Calculated properties

- BeS (beryllium monosulfide) (No. 136): r²SCAN shifted to the HSE06 gap photon energy at which the direct absorption coefficient reaches 1 μm⁻¹ 5.71 eV, calculated absorption onset relative to the band gap 1.42 eV, photon energy at which the direct absorption coefficient reaches 10 μm⁻¹ 6.44 eV, 589 nm absorption coefficient due to k-conserving transitions 0.00 per μm, maximum theoretical PV efficiency for a 0.5-micrometer-thick absorber (direct absorption only) 0.0 %
- α-MnMoO4 (C2/m): r²SCAN+U shifted to the HSE06 gap photon energy at which the direct absorption coefficient reaches 1 μm⁻¹ 3.67 eV, calculated absorption onset relative to the band gap 0.13 eV, photon energy at which the direct absorption coefficient reaches 10 μm⁻¹ 3.84 eV, 589 nm absorption coefficient due to k-conserving transitions 0.00 per μm, maximum theoretical PV efficiency for a 0.5-micrometer-thick absorber (direct absorption only) 0.7 %
- CdMnV2O7 (C2): r²SCAN+U shifted to the HSE06 gap photon energy at which the direct absorption coefficient reaches 1 μm⁻¹ 2.98 eV, calculated absorption onset relative to the band gap 0.06 eV, photon energy at which the direct absorption coefficient reaches 10 μm⁻¹ 3.09 eV, 589 nm absorption coefficient due to k-conserving transitions 0.00 per μm, maximum theoretical PV efficiency for a 0.5-micrometer-thick absorber (direct absorption only) 4.6 %
- AgBr5CaTl2 (No. 36): r²SCAN shifted to the HSE06 gap + spin-orbit coupling photon energy at which the direct absorption coefficient reaches 1 μm⁻¹ 3.58 eV, calculated absorption onset relative to the band gap 0.33 eV, photon energy at which the direct absorption coefficient reaches 10 μm⁻¹ 3.99 eV, 589 nm absorption coefficient due to k-conserving transitions 0.00 per μm, maximum theoretical PV efficiency for a 0.5-micrometer-thick absorber (direct absorption only) 0.9 %
- Ca3NiO6Ti (No. 167): r²SCAN+U shifted to the HSE06 gap photon energy at which the direct absorption coefficient reaches 1 μm⁻¹ 4.61 eV, calculated absorption onset relative to the band gap 0.04 eV, photon energy at which the direct absorption coefficient reaches 10 μm⁻¹ 4.72 eV, 589 nm absorption coefficient due to k-conserving transitions 0.00 per μm, maximum theoretical PV efficiency for a 0.5-micrometer-thick absorber (direct absorption only) 0.0 %
- Ba2CrFO3 (No. 129): r²SCAN+U shifted to the HSE06 gap photon energy at which the direct absorption coefficient reaches 1 μm⁻¹ 4.18 eV, calculated absorption onset relative to the band gap 0.20 eV, photon energy at which the direct absorption coefficient reaches 10 μm⁻¹ 4.68 eV, 589 nm absorption coefficient due to k-conserving transitions 0.00 per μm, maximum theoretical PV efficiency for a 0.5-micrometer-thick absorber (direct absorption only) 0.0 %
- LaCuBr4 (C2/c): r²SCAN+rVV10 shifted to the HSE06 gap photon energy at which the direct absorption coefficient reaches 1 μm⁻¹ 4.09 eV, calculated absorption onset relative to the band gap 0.14 eV, photon energy at which the direct absorption coefficient reaches 10 μm⁻¹ 4.23 eV, 589 nm absorption coefficient due to k-conserving transitions 0.00 per μm, maximum theoretical PV efficiency for a 0.5-micrometer-thick absorber (direct absorption only) 0.0 %
- BBa3PS7 (No. 62): r²SCAN+rVV10 shifted to the HSE06 gap photon energy at which the direct absorption coefficient reaches 1 μm⁻¹ 3.69 eV, calculated absorption onset relative to the band gap 0.44 eV, photon energy at which the direct absorption coefficient reaches 10 μm⁻¹ 4.41 eV, 589 nm absorption coefficient due to k-conserving transitions 0.00 per μm, maximum theoretical PV efficiency for a 0.5-micrometer-thick absorber (direct absorption only) 0.9 %
- Dy2MoO6 (dysprosium oxymolybdate) (No. 15): r²SCAN shifted to the HSE06 gap (remark: 4f levels left out) photon energy at which the direct absorption coefficient reaches 1 μm⁻¹ 3.96 eV, calculated absorption onset relative to the band gap 0.61 eV, photon energy at which the direct absorption coefficient reaches 10 μm⁻¹ 4.32 eV, 589 nm absorption coefficient due to k-conserving transitions 0.00 per μm, maximum theoretical PV efficiency for a 0.5-micrometer-thick absorber (direct absorption only) 0.3 %
- SiP2O7 (silicon diphosphate) (No. 14): r²SCAN shifted to the HSE06 gap photon energy at which the direct absorption coefficient reaches 1 μm⁻¹ 8.74 eV, calculated absorption onset relative to the band gap 1.24 eV, photon energy at which the direct absorption coefficient reaches 10 μm⁻¹ 9.30 eV, 589 nm absorption coefficient due to k-conserving transitions 0.00 per μm, maximum theoretical PV efficiency for a 0.5-micrometer-thick absorber (direct absorption only) 0.0 %
- Mn2AsPO7 (Cm): r²SCAN+U shifted to the HSE06 gap photon energy at which the direct absorption coefficient reaches 1 μm⁻¹ 4.93 eV, calculated absorption onset relative to the band gap 0.67 eV, photon energy at which the direct absorption coefficient reaches 10 μm⁻¹ 5.57 eV, 589 nm absorption coefficient due to k-conserving transitions 0.00 per μm, maximum theoretical PV efficiency for a 0.5-micrometer-thick absorber (direct absorption only) 0.0 %
- F6Rb5Tl (No. 12): r²SCAN shifted to the HSE06 gap + spin-orbit coupling photon energy at which the direct absorption coefficient reaches 1 μm⁻¹ 5.75 eV, calculated absorption onset relative to the band gap 0.02 eV, photon energy at which the direct absorption coefficient reaches 10 μm⁻¹ 5.75 eV, 589 nm absorption coefficient due to k-conserving transitions 0.00 per μm, maximum theoretical PV efficiency for a 0.5-micrometer-thick absorber (direct absorption only) 0.0 %
- BaNaPS4 (No. 11): r²SCAN+rVV10 shifted to the HSE06 gap photon energy at which the direct absorption coefficient reaches 1 μm⁻¹ 4.01 eV, calculated absorption onset relative to the band gap 0.62 eV, photon energy at which the direct absorption coefficient reaches 10 μm⁻¹ 4.66 eV, 589 nm absorption coefficient due to k-conserving transitions 0.00 per μm, maximum theoretical PV efficiency for a 0.5-micrometer-thick absorber (direct absorption only) 0.2 %
- anorpiment (diarsenic trisulfide): r²SCAN+rVV10 shifted to the HSE06 gap photon energy at which the direct absorption coefficient reaches 1 μm⁻¹ 2.93 eV, calculated absorption onset relative to the band gap 0.29 eV, photon energy at which the direct absorption coefficient reaches 10 μm⁻¹ 3.27 eV, 589 nm absorption coefficient due to k-conserving transitions 0.00 per μm, maximum theoretical PV efficiency for a 0.5-micrometer-thick absorber (direct absorption only) 4.8 %
- C2H6N2O (No. 14): r²SCAN+rVV10 shifted to the HSE06 gap photon energy at which the direct absorption coefficient reaches 1 μm⁻¹ 6.97 eV, calculated absorption onset relative to the band gap 0.32 eV, photon energy at which the direct absorption coefficient reaches 10 μm⁻¹ 7.08 eV, 589 nm absorption coefficient due to k-conserving transitions 0.00 per μm, maximum theoretical PV efficiency for a 0.5-micrometer-thick absorber (direct absorption only) 0.0 %
- TlScVCl6 (P-31c): r²SCAN+U+rVV10 shifted to the HSE06 gap photon energy at which the direct absorption coefficient reaches 1 μm⁻¹ 3.27 eV, calculated absorption onset relative to the band gap 0.05 eV, photon energy at which the direct absorption coefficient reaches 10 μm⁻¹ 3.37 eV, 589 nm absorption coefficient due to k-conserving transitions 0.00 per μm, maximum theoretical PV efficiency for a 0.5-micrometer-thick absorber (direct absorption only) 1.6 %
- Ag2Mo2O7 (disilver dimolybdate) (No. 12): r²SCAN shifted to the HSE06 gap photon energy at which the direct absorption coefficient reaches 1 μm⁻¹ 3.33 eV, calculated absorption onset relative to the band gap 0.09 eV, photon energy at which the direct absorption coefficient reaches 10 μm⁻¹ 3.45 eV, 589 nm absorption coefficient due to k-conserving transitions 0.00 per μm, maximum theoretical PV efficiency for a 0.5-micrometer-thick absorber (direct absorption only) 2.1 %
- BaNa2O4Sn (No. 121): r²SCAN shifted to the HSE06 gap photon energy at which the direct absorption coefficient reaches 1 μm⁻¹ 4.23 eV, calculated absorption onset relative to the band gap 0.03 eV, photon energy at which the direct absorption coefficient reaches 10 μm⁻¹ 4.75 eV, 589 nm absorption coefficient due to k-conserving transitions 0.00 per μm, maximum theoretical PV efficiency for a 0.5-micrometer-thick absorber (direct absorption only) 0.0 %
- BaMgS2 (No. 129): r²SCAN+rVV10 shifted to the HSE06 gap photon energy at which the direct absorption coefficient reaches 1 μm⁻¹ 3.97 eV, calculated absorption onset relative to the band gap 1.01 eV, photon energy at which the direct absorption coefficient reaches 10 μm⁻¹ 4.65 eV, 589 nm absorption coefficient due to k-conserving transitions 0.00 per μm, maximum theoretical PV efficiency for a 0.5-micrometer-thick absorber (direct absorption only) 0.1 %
- BaCoNd2O5 (No. 71): r²SCAN+U shifted to the HSE06 gap (remark: 4f levels left out) photon energy at which the direct absorption coefficient reaches 1 μm⁻¹ 3.78 eV, calculated absorption onset relative to the band gap 0.75 eV, photon energy at which the direct absorption coefficient reaches 10 μm⁻¹ 5.04 eV, 589 nm absorption coefficient due to k-conserving transitions 0.00 per μm, maximum theoretical PV efficiency for a 0.5-micrometer-thick absorber (direct absorption only) 0.7 %
- LaO12Sb5 (No. 166): r²SCAN shifted to the HSE06 gap photon energy at which the direct absorption coefficient reaches 1 μm⁻¹ 4.95 eV, calculated absorption onset relative to the band gap 0.25 eV, photon energy at which the direct absorption coefficient reaches 10 μm⁻¹ 4.96 eV, 589 nm absorption coefficient due to k-conserving transitions 0.00 per μm, maximum theoretical PV efficiency for a 0.5-micrometer-thick absorber (direct absorption only) 0.0 %
- BiCo2F8Na (No. 65): r²SCAN+U shifted to the HSE06 gap photon energy at which the direct absorption coefficient reaches 1 μm⁻¹ 5.49 eV, calculated absorption onset relative to the band gap 0.59 eV, photon energy at which the direct absorption coefficient reaches 10 μm⁻¹ 6.13 eV, 589 nm absorption coefficient due to k-conserving transitions 0.00 per μm, maximum theoretical PV efficiency for a 0.5-micrometer-thick absorber (direct absorption only) 0.0 %
- HoO2TeY (No. 11): r²SCAN shifted to the HSE06 gap (remark: 4f levels left out) photon energy at which the direct absorption coefficient reaches 1 μm⁻¹ 3.44 eV, calculated absorption onset relative to the band gap 0.81 eV, photon energy at which the direct absorption coefficient reaches 10 μm⁻¹ 4.01 eV, 589 nm absorption coefficient due to k-conserving transitions 0.00 per μm, maximum theoretical PV efficiency for a 0.5-micrometer-thick absorber (direct absorption only) 1.4 %
- Cl6ErIn2Li (No. 14): r²SCAN+rVV10 shifted to the HSE06 gap (remark: 4f levels left out) photon energy at which the direct absorption coefficient reaches 1 μm⁻¹ 4.34 eV, calculated absorption onset relative to the band gap 0.07 eV, photon energy at which the direct absorption coefficient reaches 10 μm⁻¹ 4.60 eV, 589 nm absorption coefficient due to k-conserving transitions 0.00 per μm, maximum theoretical PV efficiency for a 0.5-micrometer-thick absorber (direct absorption only) 0.0 %
- Ba3O12SrW2Zn2 (No. 160): r²SCAN shifted to the HSE06 gap photon energy at which the direct absorption coefficient reaches 1 μm⁻¹ 4.83 eV, calculated absorption onset relative to the band gap 0.32 eV, photon energy at which the direct absorption coefficient reaches 10 μm⁻¹ 4.94 eV, 589 nm absorption coefficient due to k-conserving transitions 0.00 per μm, maximum theoretical PV efficiency for a 0.5-micrometer-thick absorber (direct absorption only) 0.0 %
- Ac2(CN2)Se2 (C2/m): r²SCAN shifted to the HSE06 gap photon energy at which the direct absorption coefficient reaches 1 μm⁻¹ 3.96 eV, calculated absorption onset relative to the band gap 0.25 eV, photon energy at which the direct absorption coefficient reaches 10 μm⁻¹ 4.32 eV, 589 nm absorption coefficient due to k-conserving transitions 0.00 per μm, maximum theoretical PV efficiency for a 0.5-micrometer-thick absorber (direct absorption only) 0.1 %
- Br6CrKTl2 (No. 148): r²SCAN+U+rVV10 shifted to the HSE06 gap photon energy at which the direct absorption coefficient reaches 1 μm⁻¹ 3.04 eV, calculated absorption onset relative to the band gap 0.42 eV, photon energy at which the direct absorption coefficient reaches 10 μm⁻¹ 3.56 eV, 589 nm absorption coefficient due to k-conserving transitions 0.00 per μm, maximum theoretical PV efficiency for a 0.5-micrometer-thick absorber (direct absorption only) 4.1 %
- Ac3O8PuRb3 (No. 166): r²SCAN shifted to the HSE06 gap photon energy at which the direct absorption coefficient reaches 1 μm⁻¹ 3.32 eV, calculated absorption onset relative to the band gap 0.32 eV, photon energy at which the direct absorption coefficient reaches 10 μm⁻¹ 5.87 eV, 589 nm absorption coefficient due to k-conserving transitions 0.00 per μm, maximum theoretical PV efficiency for a 0.5-micrometer-thick absorber (direct absorption only) 1.3 %
- chalcopyrite-type LiN2P: r²SCAN shifted to the HSE06 gap photon energy at which the direct absorption coefficient reaches 1 μm⁻¹ 6.24 eV, calculated absorption onset relative to the band gap 1.10 eV, photon energy at which the direct absorption coefficient reaches 10 μm⁻¹ 6.80 eV, 589 nm absorption coefficient due to k-conserving transitions 0.00 per μm, maximum theoretical PV efficiency for a 0.5-micrometer-thick absorber (direct absorption only) 0.0 %
- zavaritskite (bismuthyl fluoride): r²SCAN shifted to the HSE06 gap photon energy at which the direct absorption coefficient reaches 1 μm⁻¹ 5.15 eV, calculated absorption onset relative to the band gap 0.64 eV, photon energy at which the direct absorption coefficient reaches 10 μm⁻¹ 5.69 eV, 589 nm absorption coefficient due to k-conserving transitions 0.00 per μm, maximum theoretical PV efficiency for a 0.5-micrometer-thick absorber (direct absorption only) 0.0 %
- CaO2Zn (No. 152): r²SCAN shifted to the HSE06 gap photon energy at which the direct absorption coefficient reaches 1 μm⁻¹ 4.06 eV, calculated absorption onset relative to the band gap 0.01 eV, photon energy at which the direct absorption coefficient reaches 10 μm⁻¹ 4.65 eV, 589 nm absorption coefficient due to k-conserving transitions 0.00 per μm, maximum theoretical PV efficiency for a 0.5-micrometer-thick absorber (direct absorption only) 0.0 %
- Cs5SbS4Br2 (Amm2): r²SCAN+rVV10 shifted to the HSE06 gap photon energy at which the direct absorption coefficient reaches 1 μm⁻¹ 3.71 eV, calculated absorption onset relative to the band gap 0.13 eV, photon energy at which the direct absorption coefficient reaches 10 μm⁻¹ 4.14 eV, 589 nm absorption coefficient due to k-conserving transitions 0.00 per μm, maximum theoretical PV efficiency for a 0.5-micrometer-thick absorber (direct absorption only) 0.6 %